First-principles data

Compound & Case & Theory & Remark & Result \\
\hline
bond-switch-generated a-SiO$_2$ of normal density & one CO2 molecule & transition-state theory on r²SCAN on r²SCAN+rVV10 geometries & not checked against measurements; the glass is a bond-switching model; uncertain by an order of magnitude or more; a real film may be far more permeable & lg P at 200 °C (permeability P in mol/(m·s·Pa), dilute permeant, median over 5 cells) -26.5; lg P at 400 °C (permeability P in mol/(m·s·Pa), dilute permeant, median over 5 cells) -23.4; lg P at 900 °C (permeability P in mol/(m·s·Pa), dilute permeant, median over 5 cells) -20.1 \\
amorphous SiBCN with 8% H (modelled as Si28B24N54C8H10) & one Ar atom, at one cell's bottleneck, in a ring of 4 Si, 3 B and 7 N atoms, centred 1.73 Å from the nearest atom of the undisturbed glass, closest contact Ar to H 2.07 Å & transition-state theory on r²SCAN+rVV10 & not checked against measurements; the glass is a bond-switching model; may hold only below about 10^5 Pa; uncertain by an order of magnitude or more; a real film may be far more permeable & log10 P at 25 °C for that cell (dilute-gas permeability P in mol/(m·s·Pa)) -87.4 \\
amorphous phase of Ta$_2$O$_5$ & one Ar atom & transition-state theory on r²SCAN+rVV10 & not checked against measurements; a learned potential made the glass; uncertain by an order of magnitude or more; a real film may be far more permeable; in some cells one of the path's saddles is unconfirmed, so the barrier may be too low & lg P at 25 °C (permeability P in mol/(m·s·Pa), dilute permeant, median over 5 cells) -69.7; lg P at 200 °C (permeability P in mol/(m·s·Pa), dilute permeant, median over 5 cells) -49.2; lg P at 400 °C (permeability P in mol/(m·s·Pa), dilute permeant, median over 5 cells) -38.9 \\
Si$_{40}$O$_{70}$ model of amorphous SiOₓ with x = 1.75 & one H2 molecule, passing through a ring of 8 Si and 7 O at one periodic cell's bottleneck, centred 2.19 Å from the nearest atom of the undisturbed structure, closest contact 2.22 Å between H of the gas and O of the glass & transition-state theory on r²SCAN+rVV10 & not checked against measurements; the glass is a bond-switching model; uncertain by an order of magnitude or more; a real film may be far more permeable & log10 P at 25 °C for that cell (dilute-gas permeability P in mol/(m·s·Pa)) -20.9; log10 P at 200 °C for that cell (dilute-gas permeability P in mol/(m·s·Pa)) -18.0; log10 P at 400 °C for that cell (dilute-gas permeability P in mol/(m·s·Pa)) -16.4; log10 P at 900 °C for that cell (dilute-gas permeability P in mol/(m·s·Pa)) -14.7 \\
Si$_{32}$P$_4$O$_{74}$ model of phosphosilicate glass with one phosphorus atom per eight silicon atoms & one HCl molecule & transition-state theory on rev-vdW-DF2 on r²SCAN+rVV10 geometries & not checked against measurements; the glass is a bond-switching model; may hold only below about 10^5 Pa; for the intact gas, which may also react with the glass; uncertain by an order of magnitude or more; a real film may be far more permeable; in some cells a lower path may be missing & lg P at 25 °C (permeability P in mol/(m·s·Pa), dilute permeant, median over 5 cells) -36.4 \\
a-C:H with 36 at.% H (modeled as C$_{96}$H$_{54}$) & one NO molecule, site: one cell's bottleneck, ring: 26 C, center to nearest atom of undisturbed glass: 1.38 Å, shortest contact: N–H 1.56 Å & transition-state theory on r²SCAN+rVV10 & not checked against measurements; the glass is a bond-switching model; the search can miss sites where the gas takes an electron or reacts; the barrier is only a lower bound for its path; uncertain by an order of magnitude or more; a real film may be far more permeable & log10 P at 200 °C for that cell (dilute-gas permeability P in mol/(m·s·Pa)) -32.4; log10 P at 400 °C for that cell (dilute-gas permeability P in mol/(m·s·Pa)) -27.5 \\
borophosphosilicate glass (BPSG) with 3 B and 2 P atoms per 14 Si atoms (Si$_{28}$B$_6$P$_4$O$_{75}$ cell) & one Cl2 molecule & transition-state theory on PBE0-D3(BJ) on r²SCAN+rVV10 geometries & not checked against measurements; the glass is a bond-switching model; may hold only below about 10^5 Pa; uncertain by an order of magnitude or more; a real film may be far more permeable; in some cells a lower path may be missing & lg P at 25 °C (permeability P in mol/(m·s·Pa), dilute permeant, median over 5 cells) -42.7 \\
organosilicate glass (SiCOH) with CH3/Si = 1/3 (Si$_{30}$C$_{10}$O$_{55}$H$_{30}$ model) & one He atom, closest guest–host pair He···H at 2.19 Å, in one cell's bottleneck centred 2.08 Å from the nearest atom of the glass without the guest & transition-state theory on r²SCAN+rVV10 & not checked against measurements; the glass is a bond-switching model; uncertain by an order of magnitude or more; a real film may be far more permeable & log10 P at 25 °C for that cell (dilute-gas permeability P in mol/(m·s·Pa)) -13.4; log10 P at 200 °C for that cell (dilute-gas permeability P in mol/(m·s·Pa)) -13.1; log10 P at 400 °C for that cell (dilute-gas permeability P in mol/(m·s·Pa)) -12.9 \\
OSG (SiCOH) with a Si-CH$_2$-Si to Si-O-Si ratio of 1:3 (Si$_{32}$C$_{16}$O$_{48}$H$_{32}$ cell) & one CO2 molecule & transition-state theory on r²SCAN on r²SCAN+rVV10 geometries & not checked against measurements; the glass is a bond-switching model; uncertain by an order of magnitude or more; a real film may be far more permeable; in some cells a lower path may be missing & lg P at 200 °C (permeability P in mol/(m·s·Pa), dilute permeant, median over 5 cells) -23.1; lg P at 400 °C (permeability P in mol/(m·s·Pa), dilute permeant, median over 5 cells) -20.7 \\
amorphous SiOCN with 11% H (modelled as Si40O40N18C10H14) & one H2 molecule, at one cell's bottleneck, in a ring of 11 Si, 5 N and 6 O atoms, centred 1.84 Å from the nearest atom of the undisturbed glass, closest contact H to H 1.86 Å & transition-state theory on r²SCAN+rVV10 & not checked against measurements; the glass is a bond-switching model; one of the path's saddles is unconfirmed, so the barrier may be too low; uncertain by an order of magnitude or more; a real film may be far more permeable & log10 P at 25 °C for that cell (dilute-gas permeability P in mol/(m·s·Pa)) -13.9; log10 P at 200 °C for that cell (dilute-gas permeability P in mol/(m·s·Pa)) -13.5; log10 P at 400 °C for that cell (dilute-gas permeability P in mol/(m·s·Pa)) -13.2 \\
hydrogenated a-SiCN containing 39 atom % H (Si$_{36}$N$_{22}$C$_{28}$H$_{54}$ supercell) & one NH3 molecule & transition-state theory on rev-vdW-DF2 on r²SCAN+rVV10 geometries & not checked against measurements; the glass is a bond-switching model; uncertain by an order of magnitude or more; a real film may be far more permeable; in some cells a lower path may be missing & lg P at 200 °C (permeability P in mol/(m·s·Pa), dilute permeant, median over 5 cells) -19.4; lg P at 400 °C (permeability P in mol/(m·s·Pa), dilute permeant, median over 5 cells) -18.1 \\
methylated silica glass (SiCOH) with three Si atoms for every two methyl groups (simulation cell Si$_{27}$C$_{18}$O$_{45}$H$_{54}$) & one He atom & transition-state theory on r²SCAN+rVV10 & not checked against measurements; the glass is a bond-switching model; uncertain by an order of magnitude or more; a real film may be far more permeable; in some cells the gas only turns or shifts at the saddle, or a lower path may be missing, or what the saddle joins is unconfirmed, or the barrier is only a lower bound for its path & lg P at 25 °C (permeability P in mol/(m·s·Pa), dilute permeant, median over 5 cells) -14.3; lg P at 200 °C (permeability P in mol/(m·s·Pa), dilute permeant, median over 5 cells) -13.7; lg P at 400 °C (permeability P in mol/(m·s·Pa), dilute permeant, median over 5 cells) -13.3 \\
hydrogenated amorphous silicon carbide (a-SiC:H, 42 at.% H, Si$_{40}$C$_{44}$H$_{60}$ cell) & one H2O molecule, at the bottleneck of one simulation cell, in a ring of 9 Si and 9 C, centered 1.53 Å from the nearest atom of the unperturbed glass, shortest contact H–H 1.79 Å & transition-state theory on r²SCAN+rVV10 & not checked against measurements; the glass is a bond-switching model; uncertain by an order of magnitude or more; a real film may be far more permeable & log10 P at 200 °C for that cell (dilute-gas permeability P in mol/(m·s·Pa)) -26.7; log10 P at 400 °C for that cell (dilute-gas permeability P in mol/(m·s·Pa)) -23.4 \\
amorphous phase of Si$_3$N$_4$ & one Ne atom, passing through a ring of 5 Si and 5 N at one periodic cell's bottleneck, centred 1.69 Å from the nearest atom of the undisturbed structure, closest contact 2.07 Å between Ne of the gas and N of the glass & transition-state theory on r²SCAN+rVV10 & not checked against measurements; a learned potential made the glass; uncertain by an order of magnitude or more; a real film may be far more permeable & log10 P at 25 °C for that cell (dilute-gas permeability P in mol/(m·s·Pa)) -83.6; log10 P at 200 °C for that cell (dilute-gas permeability P in mol/(m·s·Pa)) -58.0; log10 P at 400 °C for that cell (dilute-gas permeability P in mol/(m·s·Pa)) -45.0; log10 P at 900 °C for that cell (dilute-gas permeability P in mol/(m·s·Pa)) -31.9 \\
amorphous SiOₓ with x = 1.5 (modelled as Si44O66) & one H2O molecule, at one cell's bottleneck, in a ring of 6 Si and 6 O atoms, centred 2.13 Å from the nearest atom of the undisturbed glass, closest contact H to O 1.79 Å & transition-state theory on r²SCAN+rVV10 & not checked against measurements; the glass is a bond-switching model; may hold only below about 10^2 Pa; uncertain by an order of magnitude or more; a real film may be far more permeable & log10 P at 25 °C for that cell (dilute-gas permeability P in mol/(m·s·Pa)) -28.1 \\
organosilica glass (SiCOH) with equimolar CH3 and Si (model composition Si$_{22}$C$_{22}$O$_{33}$H$_{66}$) & one triplet O2 molecule & transition-state theory on r²SCAN on r²SCAN+rVV10 geometries & not checked against measurements; the glass is a bond-switching model; the search can miss sites where the gas takes an electron or reacts; uncertain by an order of magnitude or more; a real film may be far more permeable; in some cells a lower path may be missing, or what the saddle joins is unconfirmed, or the barrier is only a lower bound for its path, or the top is approximate, as no saddle converged, or the gas only turns or shifts at the saddle, or one of the path's saddles is unconfirmed, so the barrier may be too low & lg P at 25 °C (permeability P in mol/(m·s·Pa), dilute permeant, median over 5 cells) -19.5; lg P at 200 °C (permeability P in mol/(m·s·Pa), dilute permeant, median over 5 cells) -17.6; lg P at 400 °C (permeability P in mol/(m·s·Pa), dilute permeant, median over 5 cells) -16.6 \\